compound & symmetry & theory & bulk elastic modulus [GPa] \\
\hline
Ba2ZrTaO6 & Fm-3m, No. 225 & SevenNet-0 (machine-learned potential) & 151 \\